Relaxed structures from a DFT study of a neutral Zn atom on In's site in clean InAs(001)-β2(2×4)

They can include metastable forms and reference structures, such as a clean host or a free molecule. Learned potentials proposed many of the starting structures, and made any amorphous part.

A slab (As88H24In75Zn, net moment 1 μB), relaxed in r2SCAN+rVV10 with the first 56 atoms held:
188
Lattice="17.2042 0 0 0 17.2042 0 0 0 30" pbc="T T F"
H 0.987 0 6
H 3.314 0 6
H 7.615 0 6
H 9.589 0 6
H 11.916 0 6
H 16.217 0 6
H 3.314 4.301 6
H 5.288 4.301 6
H 7.615 4.301 6
H 11.916 4.301 6
H 13.89 4.301 6
H 16.217 4.301 6
H 0.987 8.602 6
H 3.314 8.602 6
H 7.615 8.602 6
H 9.589 8.602 6
H 11.916 8.602 6
H 16.217 8.602 6
H 3.314 12.903 6
H 5.288 12.903 6
H 7.615 12.903 6
H 11.916 12.903 6
H 13.89 12.903 6
H 16.217 12.903 6
As 2.15 0 6.994
As 6.452 0 6.994
As 10.753 0 6.994
As 15.054 0 6.994
As 2.15 4.301 6.994
As 6.452 4.301 6.994
As 10.753 4.301 6.994
As 15.054 4.301 6.994
As 2.15 8.602 6.994
As 6.452 8.602 6.994
As 10.753 8.602 6.994
As 15.054 8.602 6.994
As 2.15 12.903 6.994
As 6.452 12.903 6.994
As 10.753 12.903 6.994
As 15.054 12.903 6.994
In 2.15 2.15 8.514
In 6.452 2.15 8.514
In 10.753 2.15 8.514
In 15.054 2.15 8.514
In 2.15 6.452 8.514
In 6.452 6.452 8.514
In 10.753 6.452 8.514
In 15.054 6.452 8.514
In 2.15 10.753 8.514
In 6.452 10.753 8.514
In 10.753 10.753 8.514
In 15.054 10.753 8.514
In 2.15 15.054 8.514
In 6.452 15.054 8.514
In 10.753 15.054 8.514
In 15.054 15.054 8.514
As 4.318 2.125 10.046
As 12.925 2.103 10.036
As 0.02 2.169 10.035
As 8.628 2.187 10.046
As 0.02 6.437 10.02
As 8.621 6.429 10.017
As 4.323 6.498 10.018
As 12.925 6.506 10.02
As 4.317 10.692 10.046
As 12.925 10.699 10.036
As 0.02 10.765 10.035
As 8.628 10.758 10.045
As 0.02 15.036 10.021
As 8.62 15.028 10.017
As 4.323 15.102 10.017
As 12.924 15.11 10.022
In 4.391 4.33 11.53
In 12.947 4.312 11.485
In 4.344 12.912 11.486
In 12.955 12.91 11.479
In 8.659 17.195 11.532
In 0.107 4.311 11.564
In 8.667 4.328 11.603
In 0.058 8.593 11.563
In 4.447 8.575 11.641
In 8.614 8.574 11.573
In 13.008 8.594 11.633
In 0.101 12.907 11.559
In 8.714 12.909 11.565
In 0.049 17.198 11.554
In 4.405 17.198 11.606
In 13.016 17.2 11.627
As 15.11 4.335 12.993
As 6.508 12.885 12.99
As 15.109 12.933 12.996
As 6.55 0.016 13.109
As 2.241 4.364 13.055
As 6.509 4.433 13.075
As 10.854 4.36 13.053
As 2.223 8.545 13.081
As 10.804 8.543 13.08
As 15.152 8.575 13.141
As 2.233 12.948 13.058
As 10.864 12.944 13.057
As 2.213 17.163 13.081
As 10.812 17.161 13.08
As 15.153 17.181 13.144
As 6.549 8.472 13.188
In 2.271 2.183 14.5
In 10.768 2.18 14.498
In 15.122 2.219 14.547
In 6.52 2.254 14.528
Zn 6.52 6.407 14.547
In 6.519 10.735 14.524
In 2.274 10.76 14.502
In 10.768 10.757 14.502
In 15.122 10.813 14.548
In 6.521 15.005 14.544
In 15.124 6.387 14.648
In 15.124 14.989 14.645
In 2.189 6.432 14.718
In 10.853 6.428 14.715
In 2.134 15.034 14.681
In 10.91 15.031 14.679
As 0.126 2.228 15.972
As 12.915 2.21 15.971
As 4.497 6.376 15.969
As 8.547 6.365 15.967
As 0.126 10.822 15.972
As 12.915 10.804 15.973
As 4.382 2.232 16.056
As 8.659 2.241 16.056
As 4.386 10.811 16.058
As 8.655 10.82 16.056
As 4.372 14.976 16.069
As 8.672 14.965 16.068
As 0.006 6.416 16.271
As 13.037 6.418 16.268
As 13.049 15.02 16.276
As 17.2 15.017 16.277
In 4.342 0.009 17.429
In 8.701 0.007 17.416
In 4.354 8.552 17.398
In 8.685 8.551 17.384
In 16.986 0.162 17.546
In 13.264 0.155 17.557
In 13.26 8.746 17.561
In 16.988 8.755 17.55
In 13.15 4.163 17.734
In 17.098 4.169 17.745
In 4.445 4.354 17.664
In 8.601 4.353 17.672
In 13.146 12.755 17.733
In 17.103 12.761 17.743
In 4.44 12.888 17.704
In 8.605 12.887 17.712
As 6.525 0.006 18.845
As 6.524 8.612 18.843
As 10.921 8.604 18.849
As 2.101 0.014 18.874
As 10.937 0.014 18.869
As 2.115 8.604 18.856
As 2.24 4.297 19.217
As 10.809 4.297 19.219
As 2.231 12.887 19.239
As 10.817 12.887 19.24
As 15.128 0.887 19.288
As 15.12 3.38 19.35
As 15.127 9.49 19.287
As 15.121 11.982 19.346
As 6.521 4.3 19.369
As 6.52 12.893 19.393
In 2.868 6.606 20.35
In 10.175 6.607 20.348
In 2.87 15.209 20.349
In 10.174 15.209 20.348
In 2.891 2.004 20.362
In 10.152 2.003 20.361
In 2.89 10.58 20.365
In 10.151 10.579 20.362
In 6.523 1.901 20.672
In 6.523 6.705 20.656
In 6.521 10.483 20.689
In 6.523 15.31 20.666
As 4.442 1.236 22.28
As 8.603 1.235 22.281
As 4.437 7.344 22.268
As 8.608 7.346 22.27
As 4.436 9.825 22.291
As 8.607 9.826 22.291
As 4.435 15.959 22.267
As 8.611 15.958 22.267

A slab (As88H24In75Zn, net moment 1 μB), relaxed in r2SCAN+rVV10 with the first 56 atoms held:
188
Lattice="17.2042 0 0 0 17.2042 0 0 0 30" pbc="T T F"
H 0.987 0 6
H 3.314 0 6
H 7.615 0 6
H 9.589 0 6
H 11.916 0 6
H 16.217 0 6
H 3.314 4.301 6
H 5.288 4.301 6
H 7.615 4.301 6
H 11.916 4.301 6
H 13.89 4.301 6
H 16.217 4.301 6
H 0.987 8.602 6
H 3.314 8.602 6
H 7.615 8.602 6
H 9.589 8.602 6
H 11.916 8.602 6
H 16.217 8.602 6
H 3.314 12.903 6
H 5.288 12.903 6
H 7.615 12.903 6
H 11.916 12.903 6
H 13.89 12.903 6
H 16.217 12.903 6
As 2.15 0 6.994
As 6.452 0 6.994
As 10.753 0 6.994
As 15.054 0 6.994
As 2.15 4.301 6.994
As 6.452 4.301 6.994
As 10.753 4.301 6.994
As 15.054 4.301 6.994
As 2.15 8.602 6.994
As 6.452 8.602 6.994
As 10.753 8.602 6.994
As 15.054 8.602 6.994
As 2.15 12.903 6.994
As 6.452 12.903 6.994
As 10.753 12.903 6.994
As 15.054 12.903 6.994
In 2.15 2.15 8.514
In 6.452 2.15 8.514
In 10.753 2.15 8.514
In 15.054 2.15 8.514
In 2.15 6.452 8.514
In 6.452 6.452 8.514
In 10.753 6.452 8.514
In 15.054 6.452 8.514
In 2.15 10.753 8.514
In 6.452 10.753 8.514
In 10.753 10.753 8.514
In 15.054 10.753 8.514
In 2.15 15.054 8.514
In 6.452 15.054 8.514
In 10.753 15.054 8.514
In 15.054 15.054 8.514
As 4.316 2.109 10.042
As 12.923 2.115 10.038
As 0.02 2.169 10.035
As 8.632 2.189 10.047
As 0.021 6.437 10.02
As 8.62 6.428 10.018
As 4.323 6.499 10.016
As 12.925 6.503 10.022
As 4.316 10.706 10.042
As 12.923 10.69 10.039
As 0.02 10.767 10.035
As 8.632 10.759 10.046
As 0.021 15.037 10.021
As 8.62 15.028 10.018
As 4.323 15.103 10.017
As 12.923 15.107 10.022
In 4.353 4.32 11.502
In 12.906 4.317 11.513
In 4.344 12.92 11.494
In 12.952 12.905 11.476
In 8.673 17.195 11.533
In 13.011 0.001 11.62
In 0.088 4.31 11.564
In 8.767 4.326 11.601
In 0.035 8.594 11.56
In 4.412 8.584 11.62
In 8.717 8.574 11.571
In 0.095 12.909 11.561
In 8.726 12.91 11.567
In 0.043 17.198 11.554
In 4.404 17.192 11.615
In 12.964 8.584 11.653
As 6.525 4.311 12.988
As 15.097 4.342 12.99
As 6.514 12.896 12.99
As 15.105 12.932 12.997
As 6.556 0.003 13.107
As 2.23 4.354 13.054
As 10.868 4.478 13.137
As 2.21 8.556 13.078
As 6.564 8.59 13.106
As 15.136 8.569 13.135
As 10.868 12.934 13.065
As 2.23 12.953 13.059
As 2.209 17.16 13.082
As 10.816 17.176 13.087
As 15.148 17.182 13.142
As 10.815 8.435 13.164
In 2.261 2.174 14.505
In 10.78 2.232 14.464
In 15.109 2.225 14.541
In 10.78 10.711 14.467
In 2.265 10.77 14.504
In 15.108 10.805 14.542
In 6.534 2.206 14.564
In 6.584 6.403 14.591
In 6.535 10.783 14.566
In 6.527 15.006 14.554
In 15.119 14.991 14.644
In 2.131 6.433 14.689
Zn 10.905 6.431 14.67
In 15.06 6.388 14.662
In 2.129 15.036 14.689
In 10.915 15.034 14.677
As 0.117 2.229 15.968
As 12.907 2.214 15.968
As 8.809 6.359 15.98
As 0.119 10.823 15.967
As 12.906 10.798 15.972
As 4.377 2.227 16.06
As 8.684 2.244 16.059
As 4.384 6.375 16.061
As 4.378 10.82 16.062
As 8.685 10.82 16.061
As 4.371 14.978 16.072
As 8.679 14.967 16.073
As 12.914 6.421 16.177
As 17.179 6.414 16.259
As 13.048 15.022 16.281
As 17.194 15.02 16.282
In 4.34 0.005 17.441
In 8.713 0.01 17.419
In 4.349 8.595 17.444
In 8.724 8.552 17.389
In 16.976 0.167 17.55
In 13.252 8.696 17.51
In 16.988 8.751 17.539
In 13.262 0.164 17.554
In 13.156 4.216 17.679
In 17.087 4.172 17.739
In 4.442 4.306 17.714
In 8.628 4.351 17.681
In 13.138 12.747 17.728
In 17.097 12.758 17.743
In 4.44 12.897 17.713
In 8.616 12.888 17.716
As 6.531 0.006 18.845
As 6.546 8.599 18.835
As 2.095 0.014 18.879
As 10.943 0.019 18.879
As 2.1 8.611 18.877
As 10.945 8.615 18.873
As 2.223 4.29 19.237
As 10.832 4.297 19.229
As 2.227 12.889 19.243
As 15.121 0.908 19.287
As 15.1 3.406 19.329
As 15.108 9.471 19.252
As 15.114 11.956 19.334
As 10.821 12.889 19.251
As 6.539 4.299 19.374
As 6.526 12.892 19.391
In 10.18 6.607 20.348
In 2.883 1.995 20.379
In 10.161 2.011 20.37
In 2.869 6.604 20.355
In 2.885 10.589 20.381
In 10.161 10.583 20.379
In 2.87 15.21 20.353
In 10.178 15.213 20.352
In 6.528 1.897 20.675
In 6.527 6.704 20.663
In 6.531 10.478 20.678
In 6.528 15.31 20.666
As 4.448 1.233 22.286
As 8.606 1.235 22.285
As 4.439 7.345 22.27
As 8.612 7.344 22.272
As 4.449 9.826 22.288
As 8.603 9.825 22.297
As 4.439 15.956 22.268
As 8.612 15.959 22.271

A slab (As88H24In75Zn, net moment 1 μB), relaxed in r2SCAN+rVV10 with the first 56 atoms held:
188
Lattice="17.2042 0 0 0 17.2042 0 0 0 30" pbc="T T F"
H 0.987 0 6
H 3.314 0 6
H 7.615 0 6
H 9.589 0 6
H 11.916 0 6
H 16.217 0 6
H 3.314 4.301 6
H 5.288 4.301 6
H 7.615 4.301 6
H 11.916 4.301 6
H 13.89 4.301 6
H 16.217 4.301 6
H 0.987 8.602 6
H 3.314 8.602 6
H 7.615 8.602 6
H 9.589 8.602 6
H 11.916 8.602 6
H 16.217 8.602 6
H 3.314 12.903 6
H 5.288 12.903 6
H 7.615 12.903 6
H 11.916 12.903 6
H 13.89 12.903 6
H 16.217 12.903 6
As 2.15 0 6.994
As 6.452 0 6.994
As 10.753 0 6.994
As 15.054 0 6.994
As 2.15 4.301 6.994
As 6.452 4.301 6.994
As 10.753 4.301 6.994
As 15.054 4.301 6.994
As 2.15 8.602 6.994
As 6.452 8.602 6.994
As 10.753 8.602 6.994
As 15.054 8.602 6.994
As 2.15 12.903 6.994
As 6.452 12.903 6.994
As 10.753 12.903 6.994
As 15.054 12.903 6.994
In 2.15 2.15 8.514
In 6.452 2.15 8.514
In 10.753 2.15 8.514
In 15.054 2.15 8.514
In 2.15 6.452 8.514
In 6.452 6.452 8.514
In 10.753 6.452 8.514
In 15.054 6.452 8.514
In 2.15 10.753 8.514
In 6.452 10.753 8.514
In 10.753 10.753 8.514
In 15.054 10.753 8.514
In 2.15 15.054 8.514
In 6.452 15.054 8.514
In 10.753 15.054 8.514
In 15.054 15.054 8.514
As 4.317 2.102 10.046
As 12.927 2.096 10.042
As 0.021 2.171 10.042
As 8.63 2.177 10.045
As 0.022 6.429 10.028
As 8.623 6.436 10.027
As 4.324 6.502 10.021
As 12.923 6.52 10.031
As 4.316 10.705 10.045
As 12.928 10.701 10.041
As 0.022 10.773 10.04
As 8.629 10.78 10.047
As 0.022 15.029 10.028
As 8.624 15.007 10.027
As 4.324 15.104 10.02
As 12.924 15.096 10.031
In 4.355 4.318 11.49
In 12.961 4.316 11.472
In 4.368 12.919 11.49
In 12.915 12.902 11.507
In 0.052 17.194 11.55
In 8.679 17.179 11.524
In 0.113 4.308 11.567
In 8.741 4.323 11.568
In 0.05 8.596 11.55
In 4.431 8.588 11.617
In 8.724 8.596 11.561
In 0.111 12.906 11.568
In 8.783 12.906 11.603
In 4.421 17.188 11.617
In 13.026 17.189 11.624
In 12.976 8.608 11.653
As 6.525 4.301 12.993
As 15.116 4.332 13.003
As 6.535 12.889 12.99
As 15.11 12.923 12.995
As 2.247 4.345 13.069
As 10.882 4.353 13.071
As 2.224 8.551 13.078
As 6.578 8.606 13.113
As 15.152 8.582 13.142
As 10.882 12.813 13.146
As 2.253 12.959 13.059
As 10.823 17.145 13.085
As 2.221 17.161 13.085
As 6.57 17.197 13.116
As 10.821 8.683 13.164
As 15.162 17.171 13.154
In 2.28 2.167 14.512
In 10.792 2.162 14.499
In 15.132 2.211 14.545
In 2.299 10.772 14.486
Zn 10.783 10.764 14.481
In 6.539 2.193 14.562
In 6.547 6.41 14.558
In 15.126 6.399 14.639
In 10.906 6.484 14.636
In 6.598 10.795 14.589
In 15.076 10.813 14.56
In 6.548 14.991 14.556
In 10.909 14.976 14.637
In 15.127 14.97 14.644
In 2.162 6.43 14.684
In 2.161 15.037 14.684
As 0.136 10.827 15.938
As 12.794 10.801 15.863
As 0.135 2.221 15.984
As 12.931 2.199 15.984
As 8.816 10.839 15.972
As 4.393 2.22 16.075
As 8.685 2.231 16.071
As 4.391 6.374 16.088
As 8.698 6.374 16.084
As 4.409 10.821 16.061
As 4.392 14.974 16.086
As 8.697 14.957 16.083
As 0.009 6.391 16.274
As 13.043 6.4 16.267
As 0.011 15.029 16.278
As 13.044 15.024 16.27
In 4.377 8.607 17.447
In 8.714 8.651 17.384
In 8.723 17.197 17.425
In 17.122 8.742 17.504
In 13.127 8.769 17.462
In 4.362 17.202 17.452
In 13.281 0.144 17.566
In 16.997 0.161 17.563
In 13.019 12.724 17.644
In 13.165 4.15 17.74
In 4.458 4.294 17.724
In 8.63 4.301 17.722
In 0.033 12.771 17.712
In 8.618 12.84 17.677
In 4.474 12.887 17.716
In 17.107 4.15 17.762
As 2.116 0.016 18.895
As 6.548 0.003 18.865
As 10.956 0.011 18.888
As 2.149 8.608 18.921
As 6.56 8.607 18.861
As 10.916 8.605 18.907
As 15.119 9.545 19.066
As 15.121 11.935 19.133
As 15.139 0.882 19.308
As 2.244 4.278 19.258
As 10.838 4.279 19.259
As 2.275 12.889 19.277
As 10.806 12.881 19.26
As 15.13 3.373 19.369
As 6.544 4.286 19.409
As 6.554 12.882 19.401
In 2.906 1.986 20.406
In 10.179 1.983 20.401
In 2.902 6.58 20.381
In 10.171 6.585 20.371
In 2.919 10.592 20.421
In 10.158 10.59 20.406
In 2.895 15.224 20.374
In 10.184 15.21 20.359
In 6.547 1.879 20.705
In 6.549 6.704 20.675
In 6.543 10.481 20.702
In 6.547 15.3 20.676
As 4.468 1.222 22.315
As 8.624 1.217 22.316
As 4.466 7.338 22.292
As 8.623 7.34 22.299
As 4.472 9.82 22.327
As 8.614 9.823 22.327
As 4.465 15.945 22.294
As 8.629 15.94 22.292

A slab (As88H24In75Zn, net moment 1 μB), relaxed in r2SCAN+rVV10 with the first 56 atoms held:
188
Lattice="17.2042 0 0 0 17.2042 0 0 0 30" pbc="T T F"
H 0.987 0 6
H 3.314 0 6
H 7.615 0 6
H 9.589 0 6
H 11.916 0 6
H 16.217 0 6
H 3.314 4.301 6
H 5.288 4.301 6
H 7.615 4.301 6
H 11.916 4.301 6
H 13.89 4.301 6
H 16.217 4.301 6
H 0.987 8.602 6
H 3.314 8.602 6
H 7.615 8.602 6
H 9.589 8.602 6
H 11.916 8.602 6
H 16.217 8.602 6
H 3.314 12.903 6
H 5.288 12.903 6
H 7.615 12.903 6
H 11.916 12.903 6
H 13.89 12.903 6
H 16.217 12.903 6
As 2.15 0 6.994
As 6.452 0 6.994
As 10.753 0 6.994
As 15.054 0 6.994
As 2.15 4.301 6.994
As 6.452 4.301 6.994
As 10.753 4.301 6.994
As 15.054 4.301 6.994
As 2.15 8.602 6.994
As 6.452 8.602 6.994
As 10.753 8.602 6.994
As 15.054 8.602 6.994
As 2.15 12.903 6.994
As 6.452 12.903 6.994
As 10.753 12.903 6.994
As 15.054 12.903 6.994
In 2.15 2.15 8.514
In 6.452 2.15 8.514
In 10.753 2.15 8.514
In 15.054 2.15 8.514
In 2.15 6.452 8.514
In 6.452 6.452 8.514
In 10.753 6.452 8.514
In 15.054 6.452 8.514
In 2.15 10.753 8.514
In 6.452 10.753 8.514
In 10.753 10.753 8.514
In 15.054 10.753 8.514
In 2.15 15.054 8.514
In 6.452 15.054 8.514
In 10.753 15.054 8.514
In 15.054 15.054 8.514
As 4.316 2.107 10.041
As 12.927 2.117 10.04
As 0.018 2.182 10.039
As 8.63 2.177 10.042
As 0.021 6.44 10.021
As 8.62 6.426 10.016
As 4.325 6.499 10.016
As 12.924 6.504 10.023
As 4.316 10.705 10.042
As 12.927 10.686 10.04
As 0.018 10.752 10.038
As 8.63 10.774 10.043
As 0.02 15.039 10.021
As 8.62 15.026 10.018
As 4.324 15.103 10.017
As 12.924 15.108 10.022
In 0.039 0.002 11.549
In 4.33 4.319 11.497
In 13.014 4.319 11.515
In 8.679 8.583 11.543
In 4.338 12.919 11.492
In 12.965 12.903 11.474
In 8.671 17.188 11.537
In 13.025 0.002 11.62
In 0.042 4.32 11.588
In 8.733 4.318 11.579
In 4.392 8.584 11.619
In 17.2 8.585 11.589
In 0.091 12.903 11.552
In 8.727 12.916 11.576
In 4.4 17.191 11.616
In 13.066 8.583 11.654
As 6.51 4.299 12.985
As 2.214 4.364 13.049
As 6.51 12.898 12.989
As 15.11 12.92 13.001
As 6.554 -0.001 13.108
As 10.883 4.36 13.055
As 15.111 4.469 13.084
As 2.2 8.547 13.079
As 10.831 8.544 13.079
As 6.554 8.598 13.105
As 2.225 12.95 13.055
As 10.876 12.946 13.061
As 2.206 17.163 13.08
As 10.821 17.16 13.081
As 15.152 17.197 13.149
As 15.152 8.454 13.224
In 2.251 2.184 14.496
In 10.791 2.179 14.498
In 15.122 2.275 14.508
In 2.252 10.762 14.499
In 10.792 10.757 14.501
In 15.122 10.755 14.504
In 6.522 2.198 14.568
In 6.524 6.401 14.563
Zn 15.124 6.393 14.638
In 6.522 10.791 14.569
In 6.524 15.004 14.559
In 15.125 14.991 14.637
In 2.075 6.431 14.708
In 10.971 6.429 14.71
In 2.126 15.035 14.682
In 10.922 15.033 14.684
As 0.113 2.232 15.965
As 12.93 2.214 15.968
As 0.113 10.813 15.965
As 12.932 10.794 15.97
As 4.367 2.227 16.059
As 8.677 2.236 16.061
As 4.352 6.373 16.06
As 8.695 6.364 16.061
As 4.368 10.821 16.061
As 8.677 10.83 16.062
As 4.367 14.977 16.072
As 8.681 14.966 16.073
As 13.181 6.412 16.173
As 17.071 6.409 16.172
As 13.057 15.021 16.281
As 17.196 15.017 16.278
In 4.336 0.004 17.44
In 8.71 0.003 17.429
In 4.333 8.594 17.441
In 8.713 8.594 17.43
In 16.982 0.168 17.539
In 13.277 8.7 17.515
In 16.974 8.709 17.501
In 13.272 0.162 17.552
In 13.172 4.207 17.687
In 17.081 4.213 17.696
In 4.43 4.305 17.713
In 8.619 4.305 17.724
In 13.162 12.745 17.726
In 17.092 12.75 17.733
In 4.434 12.896 17.714
In 8.617 12.895 17.725
As 6.526 0.006 18.848
As 6.525 8.604 18.846
As 2.094 0.013 18.879
As 10.948 0.014 18.876
As 2.082 8.605 18.868
As 10.958 8.607 18.867
As 2.211 4.294 19.229
As 10.842 4.295 19.233
As 2.221 12.887 19.24
As 10.832 12.888 19.246
As 15.131 0.91 19.281
As 15.124 3.4 19.319
As 15.13 9.469 19.252
As 15.125 11.954 19.344
As 6.522 4.294 19.388
As 6.522 12.893 19.393
In 2.868 6.604 20.345
In 10.178 6.605 20.346
In 2.878 2.001 20.372
In 10.168 2.002 20.372
In 2.875 10.582 20.37
In 10.169 10.583 20.372
In 2.868 15.207 20.35
In 10.18 15.208 20.351
In 6.523 1.89 20.685
In 6.523 6.706 20.67
In 6.523 10.484 20.687
In 6.524 15.309 20.669
As 4.438 1.232 22.285
As 8.608 1.231 22.286
As 4.431 7.346 22.268
As 8.614 7.347 22.27
As 4.436 9.827 22.287
As 8.608 9.828 22.288
As 4.434 15.955 22.269
As 8.613 15.954 22.27

A slab (As88H24In75Zn, net moment 1 μB), relaxed in r2SCAN+rVV10 with the first 56 atoms held:
188
Lattice="17.2042 0 0 0 17.2042 0 0 0 30" pbc="T T F"
H 0.987 0 6
H 3.314 0 6
H 7.615 0 6
H 9.589 0 6
H 11.916 0 6
H 16.217 0 6
H 3.314 4.301 6
H 5.288 4.301 6
H 7.615 4.301 6
H 11.916 4.301 6
H 13.89 4.301 6
H 16.217 4.301 6
H 0.987 8.602 6
H 3.314 8.602 6
H 7.615 8.602 6
H 9.589 8.602 6
H 11.916 8.602 6
H 16.217 8.602 6
H 3.314 12.903 6
H 5.288 12.903 6
H 7.615 12.903 6
H 11.916 12.903 6
H 13.89 12.903 6
H 16.217 12.903 6
As 2.15 0 6.994
As 6.452 0 6.994
As 10.753 0 6.994
As 15.054 0 6.994
As 2.15 4.301 6.994
As 6.452 4.301 6.994
As 10.753 4.301 6.994
As 15.054 4.301 6.994
As 2.15 8.602 6.994
As 6.452 8.602 6.994
As 10.753 8.602 6.994
As 15.054 8.602 6.994
As 2.15 12.903 6.994
As 6.452 12.903 6.994
As 10.753 12.903 6.994
As 15.054 12.903 6.994
In 2.15 2.15 8.514
In 6.452 2.15 8.514
In 10.753 2.15 8.514
In 15.054 2.15 8.514
In 2.15 6.452 8.514
In 6.452 6.452 8.514
In 10.753 6.452 8.514
In 15.054 6.452 8.514
In 2.15 10.753 8.514
In 6.452 10.753 8.514
In 10.753 10.753 8.514
In 15.054 10.753 8.514
In 2.15 15.054 8.514
In 6.452 15.054 8.514
In 10.753 15.054 8.514
In 15.054 15.054 8.514
As 4.318 2.104 10.047
As 12.927 2.096 10.043
As 0.022 2.171 10.044
As 8.631 2.179 10.048
As 0.021 6.441 10.034
As 8.622 6.42 10.023
As 4.325 6.504 10.022
As 12.927 6.524 10.034
As 4.318 10.705 10.046
As 12.926 10.698 10.043
As 0.023 10.772 10.043
As 8.63 10.779 10.047
As 0.021 15.014 10.033
As 8.621 15.02 10.022
As 4.325 15.104 10.022
As 12.926 15.095 10.032
In 4.349 4.32 11.49
In 12.977 4.317 11.469
In 8.684 8.585 11.534
In 4.344 12.919 11.491
In 13.018 12.901 11.504
In 0.047 17.185 11.54
In 8.677 17.185 11.528
In 0.115 4.313 11.56
In 8.744 4.317 11.58
In 0.011 8.604 11.576
In 4.411 8.589 11.619
In 0.074 12.897 11.592
In 8.747 12.916 11.58
In 4.419 17.189 11.614
In 13.045 17.188 11.623
In 13.081 8.608 11.654
As 6.523 4.298 12.994
As 15.123 4.341 13.006
As 6.522 12.898 12.991
As 2.245 4.349 13.071
As 10.893 4.346 13.071
As 2.213 8.557 13.081
As 6.568 8.598 13.115
As 10.838 8.556 13.079
As 15.122 12.792 13.077
As 2.239 12.945 13.064
As 10.895 12.943 13.064
As 2.219 17.161 13.079
As 6.568 17.2 13.118
As 10.83 17.159 13.079
As 15.169 8.697 13.231
As 15.17 17.154 13.164
In 2.279 2.166 14.504
In 10.798 2.164 14.504
In 15.139 2.209 14.537
In 2.24 10.767 14.516
In 10.835 10.764 14.515
Zn 15.136 10.812 14.516
In 6.537 2.194 14.567
In 6.538 6.402 14.563
In 15.141 6.443 14.604
In 6.536 10.795 14.567
In 15.139 14.911 14.606
In 6.538 14.999 14.561
In 2.147 6.437 14.684
In 10.933 6.436 14.682
In 2.155 15.034 14.669
In 10.923 15.033 14.669
As 0.016 10.812 15.857
As 13.057 10.79 15.86
As 0.138 2.221 15.982
As 12.939 2.2 15.984
As 4.389 2.219 16.076
As 8.688 2.231 16.074
As 4.384 6.372 16.087
As 8.696 6.361 16.084
As 4.377 10.82 16.067
As 8.698 10.831 16.064
As 4.384 14.974 16.087
As 8.694 14.963 16.085
As 0.001 6.404 16.275
As 13.078 6.408 16.275
As 0.008 15.029 16.266
As 13.069 15.033 16.268
In 4.366 8.602 17.449
In 8.714 8.602 17.432
In 8.718 17.202 17.435
In 13.217 8.769 17.498
In 17.071 8.776 17.482
In 4.363 17.202 17.452
In 13.293 0.151 17.57
In 16.995 0.158 17.555
In 0.134 12.741 17.633
In 12.95 12.734 17.621
In 13.183 4.154 17.735
In 17.104 4.16 17.748
In 4.453 4.294 17.724
In 8.631 4.294 17.734
In 4.477 12.889 17.716
In 8.608 12.889 17.726
As 2.114 0.019 18.891
As 6.545 0.002 18.874
As 10.96 0.019 18.885
As 2.123 8.603 18.9
As 6.544 8.6 18.875
As 10.95 8.602 18.894
As 15.143 11.869 18.958
As 15.149 9.477 19.196
As 15.149 0.881 19.311
As 2.24 4.28 19.256
As 10.848 4.28 19.259
As 2.288 12.88 19.288
As 10.802 12.879 19.289
As 15.14 3.374 19.369
As 6.54 4.284 19.41
As 6.54 12.887 19.422
In 2.904 1.99 20.403
In 10.18 1.989 20.402
In 2.89 6.588 20.371
In 10.193 6.588 20.371
In 2.918 10.564 20.407
In 10.165 10.563 20.406
In 2.892 15.231 20.368
In 10.192 15.23 20.368
In 6.543 1.883 20.711
In 6.543 6.692 20.687
In 6.543 10.477 20.714
In 6.543 15.305 20.691
As 4.461 1.223 22.318
As 8.626 1.222 22.319
As 4.454 7.332 22.293
As 8.63 7.332 22.295
As 4.466 9.813 22.328
As 8.619 9.813 22.33
As 4.456 15.946 22.298
As 8.63 15.946 22.3
